Simulation summary

Task: estimate the HSE06 result for a V_O–2F complex near the o-HfO2(100)/a-SiO2 interface (0.7 Å beyond interface 1, inside orthorhombic HfO2) (remark: one site in one model; not checked against measurements).
Answer: binding energy (positive if bound) relative to 2 separate atoms of interstitial F 4.6 Å into the orthorhombic HfO2 (Fermi level at the CBM of orthorhombic HfO2) 1.32 eV